Simulation summary

low-cristobalite SiO₂(101) (single-silanol coverage: 4.9 nm⁻²), band of the O-H stretch of hydrogen-bonded OH bonded to Si (the higher in wavenumber of 2 such; one mode per cell) at the reacting site after the step Ru(chd)(CO)3 → Ru(chd)(CO)2* + CO (chd = 1,3-cyclohexadiene), 1.6 nm² cell
functional: rev-vdW-DF2
remark: not checked against measurements; the product may have lower forms
surface-normal component of the infrared intensity per cell: 68 km/mol